the reaction (CH3)2NNH2* → CH3N(CH2)NH2* + H* on Mo(110) precovered with 10.7 O per nm², 1.12 nm² cell; RPBE//rev-vdW-DF2 (remark: the layer has a lower arrangement that the search missed; the barrier may be too high, as the path starts above the reactants' lowest state; the layer rearranges into a higher form than its reference, and a lower one may exist; any barrier to entering the layer is left out); transition-state energy referenced to the vapour-phase reactant 1.37 eV
reaction Rh(C2H4)2(Cp)* → Rh(C2H4)2* + (Cp)* on Rh(111) precovered with 5.1 H per nm², A = 1.57 nm²; optB88-vdW//rev-vdW-DF2 (remark: the same calculation in rev-vdW-DF2 missed its lab check on clean surfaces' barriers; the path may rise further; any barrier to entering the layer is left out; only an estimate, as no saddle converged); transition-state energy referenced to the vapour-phase reactant -0.64 eV